Relaxed structures from a DFT study of a neutral Se atom on P's site in clean InP(110)

They can include metastable forms and reference structures, such as a clean host or a free molecule. Learned potentials proposed many of the starting structures, and made any amorphous part.

A slab (H12In54P53Se, net moment 1 μB), relaxed in r2SCAN+rVV10 with the first 24 atoms held:
120
Lattice="12.4857 0 0 0 11.7716 0 0 0 30" pbc="T T F"
H 0 1.01 6
H 4.162 1.01 6
H 8.324 1.01 6
H 0 6.896 6
H 4.162 6.896 6
H 8.324 6.896 6
H 2.081 3.589 6.261
H 6.243 3.589 6.261
H 10.405 3.589 6.261
H 2.081 9.475 6.261
H 6.243 9.475 6.261
H 10.405 9.475 6.261
In 0 0 7.429
In 4.162 0 7.429
In 8.324 0 7.429
P 2.081 4.414 7.429
P 6.243 4.414 7.429
P 10.405 4.414 7.429
In 0 5.886 7.429
In 4.162 5.886 7.429
In 8.324 5.886 7.429
P 2.081 10.3 7.429
P 6.243 10.3 7.429
P 10.405 10.3 7.429
P 0 1.382 9.542
P 4.162 1.381 9.542
P 8.324 1.382 9.541
In 2.081 2.853 9.464
In 6.243 2.854 9.465
In 10.405 2.854 9.466
P 0 7.268 9.541
P 4.162 7.268 9.541
P 8.324 7.267 9.542
In 2.081 8.74 9.465
In 6.243 8.74 9.465
In 10.404 8.74 9.465
P 2.081 4.317 11.562
P 6.242 4.317 11.564
P 10.405 4.317 11.565
In 0 5.788 11.605
In 4.162 5.788 11.605
In 8.323 5.788 11.608
P 2.081 10.203 11.565
P 6.243 10.202 11.564
P 10.404 10.202 11.563
In -0.001 11.673 11.606
In 4.162 11.673 11.607
In 8.324 11.674 11.606
P 0 1.38 13.674
P 4.162 1.38 13.676
P 8.324 1.381 13.673
In 2.081 2.85 13.651
In 6.242 2.852 13.657
In 10.405 2.852 13.657
P 0.001 7.267 13.672
P 4.162 7.266 13.673
P 8.323 7.264 13.678
In 2.082 8.738 13.657
In 6.243 8.737 13.655
In 10.403 8.736 13.654
P 2.082 4.319 15.739
P 6.241 4.316 15.748
P 10.405 4.318 15.748
In 0 5.79 15.743
In 4.163 5.793 15.748
P 2.081 10.203 15.748
P 6.244 10.202 15.746
P 10.404 10.203 15.743
In 0 11.674 15.745
In 4.163 11.674 15.748
In 8.323 11.675 15.745
In 8.322 5.787 15.752
P 4.163 1.382 17.822
P 8.325 1.385 17.815
P 12.484 1.38 17.819
In 2.081 2.852 17.826
In 6.244 2.856 17.846
In 10.405 2.857 17.843
P 0 7.278 17.81
P 4.162 7.263 17.823
P 8.321 7.267 17.824
In 2.091 8.743 17.846
In 6.238 8.74 17.841
In 10.398 8.742 17.837
P 2.083 4.328 19.909
P 6.246 4.307 19.941
P 10.401 4.304 19.946
In 4.179 5.798 19.909
In 8.321 5.795 19.894
In 12.475 5.791 19.861
P 2.084 10.189 19.948
P 6.25 10.189 19.938
P 10.395 10.186 19.937
In 4.17 11.671 19.884
In 8.321 11.684 19.881
In 12.481 11.659 19.874
P 0.018 7.306 21.941
P 4.182 1.388 21.987
P 8.285 1.401 21.97
P 12.472 1.376 21.97
In 2.089 2.808 21.958
P 4.176 7.229 22.001
P 8.319 7.257 22.002
In 10.383 2.838 22.075
In 6.215 2.938 22.123
In 2.146 8.743 22.094
In 6.221 8.736 22.076
In 10.39 8.749 22.083
In 12.327 5.439 23.579
In 0.007 11.253 23.635
In 8.318 11.277 23.627
In 8.296 5.361 23.677
In 4.169 11.264 23.656
Se 2.061 4.226 24.184
In 4.339 5.847 24.195
P 10.386 4.106 24.322
P 2.086 10.028 24.314
P 6.25 10.025 24.3
P 10.401 10.037 24.297
P 6.252 4.121 24.365

A slab (H12In54P53Se, net moment 1 μB), relaxed in r2SCAN+rVV10 with the first 24 atoms held:
120
Lattice="12.4857 0 0 0 11.7716 0 0 0 30" pbc="T T F"
H 0 1.01 6
H 4.162 1.01 6
H 8.324 1.01 6
H 0 6.896 6
H 4.162 6.896 6
H 8.324 6.896 6
H 2.081 3.589 6.261
H 6.243 3.589 6.261
H 10.405 3.589 6.261
H 2.081 9.475 6.261
H 6.243 9.475 6.261
H 10.405 9.475 6.261
In 0 0 7.429
In 4.162 0 7.429
In 8.324 0 7.429
P 2.081 4.414 7.429
P 6.243 4.414 7.429
P 10.405 4.414 7.429
In 0 5.886 7.429
In 4.162 5.886 7.429
In 8.324 5.886 7.429
P 2.081 10.3 7.429
P 6.243 10.3 7.429
P 10.405 10.3 7.429
P 0 1.382 9.542
P 4.162 1.382 9.542
P 8.324 1.382 9.541
In 2.081 2.854 9.465
In 6.243 2.854 9.465
In 10.405 2.855 9.465
P 0 7.267 9.542
P 4.162 7.268 9.54
P 8.324 7.267 9.542
In 2.081 8.74 9.465
In 6.243 8.74 9.465
In 10.405 8.74 9.465
P 2.081 4.316 11.565
P 6.243 4.315 11.565
P 10.405 4.317 11.565
In 0 5.788 11.607
In 4.162 5.786 11.602
In 8.324 5.788 11.607
P 2.081 10.203 11.563
P 6.243 10.203 11.563
P 10.405 10.201 11.565
In -0.001 11.673 11.606
In 4.162 11.674 11.606
In 8.325 11.673 11.606
P -0.001 1.38 13.674
P 4.162 1.38 13.675
P 8.325 1.38 13.674
In 2.08 2.85 13.657
In 6.244 2.85 13.657
In 10.405 2.851 13.656
P 0 7.265 13.676
P 4.162 7.267 13.666
P 8.324 7.265 13.676
In 2.08 8.737 13.653
In 6.244 8.737 13.653
In 10.405 8.736 13.657
P 2.08 4.314 15.749
P 6.244 4.314 15.75
P 10.405 4.315 15.748
In -0.001 5.787 15.749
In 4.162 5.785 15.732
In 8.325 5.787 15.75
P 2.08 10.205 15.742
P 6.244 10.205 15.742
P 10.405 10.2 15.748
In 4.162 11.676 15.749
In 8.327 11.675 15.747
In 12.483 11.675 15.747
P 4.162 1.39 17.817
P 8.33 1.379 17.82
P 12.479 1.379 17.82
In 2.072 2.852 17.849
In 6.252 2.853 17.849
P 4.162 7.276 17.797
P 8.328 7.267 17.821
P 12.482 7.267 17.821
In 2.073 8.738 17.832
In 6.25 8.738 17.832
In 10.405 8.745 17.849
In 10.405 2.862 17.851
In 4.162 5.707 19.782
In 8.333 5.795 19.892
In 12.477 5.795 19.892
P 2.084 10.201 19.919
P 6.24 10.201 19.919
In 4.162 11.697 19.889
In 8.336 11.682 19.893
In 12.474 11.682 19.893
P 2.063 4.297 19.953
P 6.261 4.297 19.952
P 10.405 4.303 19.952
P 10.405 10.178 19.954
P 0.021 1.412 21.964
P 4.162 1.406 21.977
P 8.303 1.412 21.964
Se 4.162 7.211 21.992
P 8.326 7.249 22.006
P 12.483 7.248 22.006
In 2.111 2.916 22.147
In 6.213 2.916 22.146
In 10.405 2.857 22.105
In 10.405 8.739 22.11
In 2.008 8.807 22.069
In 6.315 8.807 22.069
In 4.162 11.284 23.631
In 8.332 11.304 23.635
In 12.478 11.304 23.635
In 0.019 5.354 23.704
In 8.305 5.355 23.704
P 10.405 4.137 24.319
P 2.079 10.04 24.295
P 6.244 10.04 24.295
P 10.405 10.057 24.313
P 2.058 4.106 24.368
P 6.266 4.106 24.368
In 4.162 5.615 24.364

A slab (H12In54P53Se, net moment 1 μB), relaxed in r2SCAN+rVV10 with the first 24 atoms held:
120
Lattice="12.4857 0 0 0 11.7716 0 0 0 30" pbc="T T F"
H 0 1.01 6
H 4.162 1.01 6
H 8.324 1.01 6
H 0 6.896 6
H 4.162 6.896 6
H 8.324 6.896 6
H 2.081 3.589 6.261
H 6.243 3.589 6.261
H 10.405 3.589 6.261
H 2.081 9.475 6.261
H 6.243 9.475 6.261
H 10.405 9.475 6.261
In 0 0 7.429
In 4.162 0 7.429
In 8.324 0 7.429
P 2.081 4.414 7.429
P 6.243 4.414 7.429
P 10.405 4.414 7.429
In 0 5.886 7.429
In 4.162 5.886 7.429
In 8.324 5.886 7.429
P 2.081 10.3 7.429
P 6.243 10.3 7.429
P 10.405 10.3 7.429
P 0 1.381 9.543
P 4.162 1.381 9.542
P 8.323 1.382 9.541
In 2.081 2.853 9.464
In 6.243 2.854 9.465
In 10.404 2.854 9.465
P 0 7.269 9.539
P 4.162 7.268 9.542
P 8.324 7.267 9.542
In 2.081 8.741 9.466
In 6.243 8.74 9.465
In 10.404 8.74 9.465
P 2.081 4.319 11.561
P 6.243 4.318 11.564
P 10.405 4.316 11.564
In 4.163 5.789 11.608
In 8.324 5.788 11.608
In 12.484 5.788 11.602
P 2.081 10.202 11.566
P 6.242 10.201 11.564
P 10.404 10.202 11.564
In 0 11.673 11.608
In 4.162 11.673 11.607
In 8.323 11.672 11.606
In 2.081 2.848 13.645
P -0.001 1.379 13.678
P 4.163 1.38 13.676
P 8.322 1.379 13.673
In 10.402 2.849 13.655
In 6.245 2.852 13.654
P -0.001 7.266 13.669
P 4.161 7.266 13.677
P 8.324 7.265 13.678
In 2.08 8.737 13.66
In 6.244 8.736 13.657
In 10.404 8.738 13.657
P 2.08 4.332 15.732
P 6.249 4.316 15.747
P 10.399 4.312 15.747
In 4.175 5.788 15.749
In 12.469 5.791 15.741
P 2.082 10.204 15.75
P 6.246 10.2 15.748
P 10.4 10.202 15.747
In 4.167 11.67 15.746
In 12.481 11.669 15.749
In 8.326 5.797 15.758
In 8.323 11.68 15.75
In 2.082 2.78 17.738
P 4.182 1.371 17.829
P 8.322 1.376 17.826
P 12.467 1.374 17.832
In 6.253 2.864 17.848
P 0 7.273 17.801
P 4.157 7.279 17.812
P 8.327 7.265 17.834
In 10.392 2.863 17.852
In 6.253 8.748 17.852
In 2.072 8.755 17.856
In 10.403 8.754 17.854
In 8.327 5.791 19.913
In 4.286 5.879 19.911
In 12.355 5.898 19.93
In 0.002 11.668 19.907
In 4.159 11.657 19.901
In 8.324 11.672 19.902
Se 2.078 4.301 19.958
P 6.254 4.282 19.962
P 10.398 4.287 19.959
P 2.078 10.182 19.957
P 6.244 10.178 19.954
P 10.405 10.186 19.957
P 4.159 1.387 21.973
P 8.352 1.403 21.969
P 12.465 1.393 21.991
P 4.149 7.27 22.027
P 8.333 7.257 22.007
In 6.254 2.841 22.135
P 0 7.213 22.06
In 2.036 8.725 22.105
In 6.252 8.73 22.112
In 10.436 8.721 22.107
In 10.428 2.933 22.178
In 2.058 2.795 22.351
In 4.166 11.256 23.636
In 8.329 11.279 23.629
In 4.152 5.344 23.69
In 8.348 5.358 23.695
In 12.472 11.258 23.659
In 12.447 5.718 24.209
P 6.247 4.139 24.329
P 2.08 10.035 24.309
P 6.252 10.038 24.311
P 10.392 10.025 24.315
P 10.403 4.145 24.38
P 2.063 4.205 24.4

A slab (H12In54P53Se, net moment 1 μB), relaxed in r2SCAN+rVV10 with the first 24 atoms held:
120
Lattice="12.4857 0 0 0 11.7716 0 0 0 30" pbc="T T F"
H 0 1.01 6
H 4.162 1.01 6
H 8.324 1.01 6
H 0 6.896 6
H 4.162 6.896 6
H 8.324 6.896 6
H 2.081 3.589 6.261
H 6.243 3.589 6.261
H 10.405 3.589 6.261
H 2.081 9.475 6.261
H 6.243 9.475 6.261
H 10.405 9.475 6.261
In 0 0 7.429
In 4.162 0 7.429
In 8.324 0 7.429
P 2.081 4.414 7.429
P 6.243 4.414 7.429
P 10.405 4.414 7.429
In 0 5.886 7.429
In 4.162 5.886 7.429
In 8.324 5.886 7.429
P 2.081 10.3 7.429
P 6.243 10.3 7.429
P 10.405 10.3 7.429
P 0 1.382 9.542
P 4.162 1.381 9.543
P 8.324 1.382 9.541
In 2.081 2.854 9.466
In 6.243 2.854 9.466
In 10.405 2.854 9.466
P 0 7.267 9.542
P 4.162 7.272 9.537
P 8.324 7.267 9.542
In 2.079 8.742 9.466
In 6.245 8.742 9.466
In 10.405 8.74 9.465
P 2.081 4.315 11.567
P 6.243 4.315 11.567
P 10.405 4.316 11.564
In -0.001 5.787 11.606
In 4.162 5.785 11.592
In 8.325 5.787 11.606
P 2.08 10.204 11.565
P 6.244 10.204 11.565
P 10.405 10.2 11.565
In 4.162 11.675 11.611
In 8.327 11.674 11.607
In 12.483 11.674 11.607
P 4.162 1.38 13.679
P 8.33 1.379 13.675
P 12.479 1.379 13.675
In 2.075 2.844 13.658
In 6.249 2.845 13.658
In 10.405 2.86 13.663
P 4.162 7.28 13.654
P 8.329 7.262 13.677
P 12.48 7.262 13.677
In 2.066 8.736 13.655
In 6.257 8.736 13.655
In 10.405 8.744 13.664
In 4.162 5.707 15.633
P 2.079 10.216 15.734
P 6.244 10.216 15.734
P 2.063 4.301 15.761
P 6.261 4.301 15.761
P 10.405 4.313 15.76
In 8.331 5.793 15.754
In 12.479 5.793 15.754
P 10.405 10.198 15.758
In 4.162 11.691 15.766
In 8.336 11.69 15.76
In 12.473 11.69 15.76
P 4.162 1.384 17.835
P 8.327 1.38 17.835
P 12.482 1.38 17.835
P 8.331 7.248 17.838
P 12.479 7.248 17.838
Se 4.162 7.267 17.818
In 2.08 2.85 17.881
In 6.244 2.85 17.882
In 10.405 2.863 17.877
In 10.405 8.742 17.868
In 1.96 8.841 17.866
In 6.364 8.841 17.866
In 8.329 5.793 19.94
In 12.481 5.793 19.94
In 4.162 11.694 19.918
In 8.335 11.679 19.918
In 12.474 11.679 19.918
P 2.063 4.292 19.969
P 6.261 4.292 19.97
P 10.405 4.303 19.968
P 2.084 10.197 19.984
P 6.24 10.197 19.984
P 10.405 10.174 19.96
In 4.162 5.704 20.093
P 0.015 1.397 21.985
P 4.162 1.41 21.995
P 8.309 1.397 21.985
P 0.002 7.26 22.024
P 8.322 7.26 22.024
In 10.405 2.848 22.131
P 4.162 7.236 22.067
In 2.1 8.714 22.132
In 6.224 8.714 22.132
In 10.405 8.73 22.126
In 2.097 2.908 22.179
In 6.227 2.908 22.179
In 8.326 11.271 23.644
In 12.484 11.271 23.644
In 0.021 5.348 23.705
In 8.303 5.348 23.705
In 4.162 11.277 23.655
In 4.162 5.673 24.161
P 10.405 4.137 24.333
P 2.08 10.042 24.32
P 6.244 10.042 24.32
P 10.405 10.038 24.325
P 2.092 4.151 24.37
P 6.232 4.151 24.37

A slab (H12In54P53Se, net moment 1 μB), relaxed in r2SCAN+rVV10 with the first 24 atoms held:
120
Lattice="12.4857 0 0 0 11.7716 0 0 0 30" pbc="T T F"
H 0 1.01 6
H 4.162 1.01 6
H 8.324 1.01 6
H 0 6.896 6
H 4.162 6.896 6
H 8.324 6.896 6
H 2.081 3.589 6.261
H 6.243 3.589 6.261
H 10.405 3.589 6.261
H 2.081 9.475 6.261
H 6.243 9.475 6.261
H 10.405 9.475 6.261
In 0 0 7.429
In 4.162 0 7.429
In 8.324 0 7.429
P 2.081 4.414 7.429
P 6.243 4.414 7.429
P 10.405 4.414 7.429
In 0 5.886 7.429
In 4.162 5.886 7.429
In 8.324 5.886 7.429
P 2.081 10.3 7.429
P 6.243 10.3 7.429
P 10.405 10.3 7.429
P 4.162 1.382 9.544
P 8.332 1.38 9.541
P 12.477 1.38 9.541
In 2.072 2.845 9.463
In 6.251 2.845 9.463
In 10.405 2.862 9.471
P 4.162 7.286 9.533
P 8.329 7.265 9.544
P 12.481 7.265 9.544
In 2.066 8.742 9.467
In 6.258 8.742 9.467
In 10.405 8.748 9.473
In 4.162 5.7 11.499
P 2.059 4.295 11.578
P 6.264 4.295 11.578
P 10.405 4.313 11.579
In 8.331 5.792 11.614
In 12.479 5.792 11.614
P 2.078 10.219 11.558
P 6.246 10.219 11.558
P 10.405 10.194 11.581
In 4.162 11.689 11.623
In 8.339 11.689 11.619
In 12.471 11.689 11.619
P 4.162 1.376 13.696
P 8.331 1.375 13.698
P 12.479 1.375 13.698
In 2.078 2.838 13.689
In 6.246 2.838 13.689
In 10.405 2.859 13.689
P 8.333 7.244 13.7
P 12.476 7.244 13.7
Se 4.162 7.266 13.688
In 10.405 8.739 13.688
In 1.956 8.836 13.686
In 6.367 8.837 13.686
P 2.063 4.291 15.782
P 6.261 4.291 15.782
P 10.405 4.314 15.782
In 8.326 5.789 15.804
In 12.483 5.789 15.804
P 2.078 10.218 15.799
P 6.246 10.218 15.799
P 10.405 10.196 15.778
In 4.162 11.69 15.789
In 8.337 11.691 15.798
In 12.472 11.691 15.798
In 4.162 5.701 15.919
P 4.162 1.383 17.86
P 8.335 1.381 17.87
P 12.475 1.381 17.87
In 2.072 2.846 17.914
In 6.252 2.845 17.914
In 10.405 2.868 17.906
P -0.001 7.266 17.861
P 4.162 7.278 17.879
P 8.324 7.266 17.861
In 2.074 8.741 17.903
In 6.249 8.741 17.904
In 10.405 8.742 17.891
In 0.002 5.789 19.942
In 8.322 5.789 19.942
In 4.162 11.675 19.936
In 8.332 11.667 19.943
In 12.478 11.667 19.943
P 2.083 4.31 19.99
P 6.24 4.31 19.99
P 10.405 4.311 19.994
In 4.162 5.799 19.977
P 2.081 10.19 19.989
P 6.243 10.19 19.989
P 10.405 10.172 19.986
P 0.009 1.396 22.014
P 4.162 1.403 22.011
P 8.315 1.396 22.014
P 0.006 7.267 22.029
P 8.317 7.267 22.028
In 10.405 2.857 22.15
P 4.162 7.256 22.063
In 2.093 8.738 22.146
In 6.23 8.739 22.146
In 10.405 8.731 22.146
In 2.09 2.893 22.163
In 6.233 2.894 22.162
In 0.01 5.369 23.702
In 8.314 5.369 23.703
In 4.162 11.281 23.68
In 8.326 11.273 23.679
In 12.483 11.273 23.679
In 4.161 5.503 23.909
P 2.082 10.045 24.349
P 6.242 10.044 24.349
P 2.081 4.146 24.377
P 6.244 4.145 24.377
P 10.405 4.15 24.357
P 10.405 10.034 24.351

A slab (H12In54P53Se, net moment 1 μB), relaxed in r2SCAN+rVV10 with the first 24 atoms held:
120
Lattice="12.4857 0 0 0 11.7716 0 0 0 30" pbc="T T F"
H 0 1.01 6
H 4.162 1.01 6
H 8.324 1.01 6
H 0 6.896 6
H 4.162 6.896 6
H 8.324 6.896 6
H 2.081 3.589 6.261
H 6.243 3.589 6.261
H 10.405 3.589 6.261
H 2.081 9.475 6.261
H 6.243 9.475 6.261
H 10.405 9.475 6.261
In 0 0 7.429
In 4.162 0 7.429
In 8.324 0 7.429
P 2.081 4.414 7.429
P 6.243 4.414 7.429
P 10.405 4.414 7.429
In 0 5.886 7.429
In 4.162 5.886 7.429
In 8.324 5.886 7.429
P 2.081 10.3 7.429
P 6.243 10.3 7.429
P 10.405 10.3 7.429
P 4.162 1.381 9.544
P 8.33 1.38 9.541
P 12.479 1.38 9.541
In 2.074 2.847 9.464
In 6.25 2.847 9.464
In 10.405 2.862 9.471
P 4.162 7.287 9.532
P 8.329 7.265 9.543
P 12.48 7.265 9.543
In 2.064 8.742 9.466
In 6.26 8.742 9.466
In 10.405 8.748 9.472
In 4.162 5.701 11.496
P 2.06 4.298 11.577
P 6.264 4.298 11.577
P 10.405 4.312 11.577
In 8.332 5.793 11.613
In 12.477 5.793 11.613
P 2.079 10.217 11.556
P 6.245 10.217 11.556
P 10.405 10.195 11.578
In 4.162 11.69 11.624
In 8.338 11.689 11.62
In 12.471 11.689 11.62
P 4.162 1.376 13.693
P 8.329 1.376 13.693
P 12.48 1.376 13.693
In 2.079 2.839 13.689
In 6.245 2.839 13.689
In 10.405 2.858 13.689
P 8.334 7.243 13.697
P 12.475 7.243 13.697
Se 4.162 7.268 13.681
In 10.405 8.742 13.688
In 1.952 8.838 13.685
In 6.372 8.838 13.685
P 2.063 4.295 15.775
P 6.261 4.295 15.775
P 10.405 4.314 15.776
In 8.328 5.79 15.808
In 12.482 5.79 15.808
P 2.08 10.216 15.794
P 6.244 10.216 15.794
P 10.405 10.197 15.773
In 4.162 11.691 15.789
In 8.336 11.69 15.794
In 12.473 11.69 15.794
In 4.162 5.7 15.924
P 4.162 1.385 17.853
P 8.333 1.381 17.859
P 12.477 1.381 17.859
In 2.073 2.848 17.915
In 6.251 2.848 17.915
In 10.405 2.867 17.904
P 4.162 7.279 17.871
P 8.325 7.267 17.859
P 12.484 7.267 17.859
In 2.074 8.739 17.905
In 6.25 8.739 17.905
In 10.405 8.742 17.893
In 0.002 5.79 19.947
In 8.321 5.79 19.947
In 4.162 11.677 19.934
In 8.331 11.668 19.937
In 12.479 11.668 19.937
P 2.085 4.313 19.982
P 6.239 4.313 19.982
P 10.405 4.31 19.987
In 4.162 5.802 19.984
P 2.081 10.19 19.982
P 6.243 10.19 19.982
P 10.405 10.173 19.98
P 0.018 1.403 21.996
P 4.162 1.408 22.002
P 8.306 1.403 21.996
P 0.009 7.266 22.03
P 8.315 7.266 22.03
In 10.405 2.848 22.145
P 4.162 7.237 22.067
In 2.107 8.727 22.141
In 6.217 8.727 22.141
In 10.405 8.726 22.144
In 2.101 2.911 22.172
In 6.223 2.911 22.172
In 0.02 5.357 23.707
In 8.304 5.357 23.707
In 0.001 11.279 23.66
In 4.162 11.284 23.672
In 8.323 11.279 23.66
In 4.162 5.614 24.077
P 10.405 4.146 24.344
P 2.081 10.048 24.336
P 6.243 10.048 24.336
P 10.405 10.046 24.335
P 2.087 4.145 24.377
P 6.237 4.145 24.377
